Compound, Symmetry, Case, Theory, Remark, E_surf [J m-2], measured
δ-TiH₂, -, "(111) slab, 12.8 Å thick film", optB88-vdW, doubtful: it includes the strain energy of another functional's geometry, 1.49, -
rhombohedral CoPtSi₄, R-3m, "(11-20) slab, 3.9 Å thick film", SevenNet-l3i5 (machine-learned potential), -, 1.31, -
hexagonal Li₃Bi, P6₃/mmc, "(0001) slab, 17.0 Å thick film", GGA-PBE, -, 0.32, -
theta-Al₂O₃, C2/m, "(001) slab, 16.4 Å thick film", GGA-PBE, doubtful: it includes the strain energy of another functional's geometry, 1.80, Al2O3 (phase not stated): mean surface energy = 0.905 J/m² (polycrystal)
zinc-blende GaSb, F-43m, "(110) surface, 11.0 Å film", SCAN, doubtful: it includes the strain energy of another functional's geometry, 0.60, -
ferroelectric LiNbO₃, -, "(11-20) slab, 7.7 Å thick film", GGA-PBE, doubtful: it includes the strain energy of another functional's geometry, 1.04, -
epsilon-CoSi, -, "(001) slab, 17.7 Å thick film", rVV10, doubtful: it includes the strain energy of another functional's geometry, 2.06, -
RhO2, P42/mnm, "(100) surface, 4.5 Å film", GGA-PBE, doubtful: it includes the strain energy of another functional's geometry, 1.37, -
D024 HfPd3, P63/mmc, "(0001) surface, 7.0 Å film", r2SCAN meta-GGA, doubtful: it includes the strain energy of another functional's geometry, 1.79, -
rhombohedral GaBSb₂, R3m, "(11-20) slab, 4.1 Å thick film", MS2, doubtful: it includes the strain energy of another functional's geometry, 0.47, -
trigonal ordered Ga₀.₅Al₀.₅N, P3m1, "(11-20) slab, 9.5 Å thick film", GGA-PBE, -, 1.89, -
rhombohedral ordered PbS₀.₅Se₀.₅, R-3m, "(11-20) slab, 6.4 Å thick film", DFT-LDA, doubtful: it includes the strain energy of another functional's geometry, 0.72, -
rhombohedral ZrTaC₂, R-3m, "(11-20) slab, 6.4 Å thick film", PET-OMat-S (machine-learned potential), -, 3.00, -
tetragonal MgPb, P4/mmm, "(110) slab, 13.1 Å thick film", DFT-LDA, -, 0.58, -
rhombohedral In₄GaAs₂Sb₃, R3m, "(11-20) slab, 6.8 Å thick film", GGA-PBE, -, 0.35, -
trigonal LiAuSn₂, P-3m1, "(10-10) slab, 14.9 Å thick film", PET-OMAD-S (machine-learned potential), -, 0.65, -
monoclinic SiCO₄, Cc, "(010) slab, 3.9 Å thick film", PBE+D3, doubtful: it includes the strain energy of another functional's geometry, 0.53, -
epsilon-FeSi, P2₁3, "(001) slab, 11.1 Å thick film", GGA-PBE, doubtful: it includes the strain energy of another functional's geometry, 2.34, -
Ta2O5, Pmmn, "(010) surface, 13.0 Å film", GGA-PBEsol, -, 0.74, -
monoclinic ordered Ge₀.₅Si₀.₅O₂, P2₁, "(001) slab, 7.0 Å thick film", DFT-LDA, doubtful: it includes the strain energy of another functional's geometry, 1.76, -
orthorhombic NiP, Pbca, "(010) slab, 10.3 Å thick film", GGA-PBE, doubtful: it includes the strain energy of another functional's geometry, 0.87, -
FeB-type HfSi, Pnma, "(010) slab, 7.6 Å thick film", GGA-PBE, -, 1.83, -
NaHg2, P6/mmm, "(10-10) surface, 13.4 Å film", GGA-PBEsol, doubtful: it includes the strain energy of another functional's geometry, 0.57, -
rock-salt HfN, Fm-3m, "(001) surface, 6.8 Å film", GGA-PBE, -, 1.41, -
orthorhombic W₃GeSi₅, Fmm2, "(100) slab, 4.6 Å thick film", GGA-PBEsol, -, 2.37, -
rock-salt CdO, -, "(001) slab, 7.0 Å thick film", revPBE+D3(BJ), doubtful: it includes the strain energy of another functional's geometry, 0.95, "CdO (Fm-3m): mean surface energy = 0.5 J/m² (rough surface enthalpy from heat of dissolution of powder, heat of solution calorimetry)"
orthorhombic ordered ZnSe₀.₂Te₀.₈, Imm2, "(100) slab, 4.2 Å thick film", PET-OMat-S (machine-learned potential), -, 0.18, -
monoclinic HfSe₂, P2₁/c, "(001) slab, 12.9 Å thick film", GGA-PBE, doubtful: it includes the strain energy of another functional's geometry, 0.59, -
orthorhombic MoMn, Cmmm, "(010) slab, 12.7 Å thick film", GGA-PBEsol, -, 2.92, -
trigonal Ga₂AlAs₂Sb, P3m1, "(11-20) slab, 8.4 Å thick film", GGA-PBEsol, doubtful: it includes the strain energy of another functional's geometry, 0.61, -
hexagonal ordered TiSe₀.₅S₀.₅, P-6m2, "(11-20) slab, 8.2 Å thick film", r2SCAN meta-GGA, -, 1.11, -
monoclinic ZrO₂, -, "(001) slab, 7.8 Å thick film", revPBE, doubtful: it includes the strain energy of another functional's geometry, 0.91, "ZrO2 (monoclinic, P21/c): mean surface energy = 1.9 J/m² (surface enthalpy, derived from experimental data)"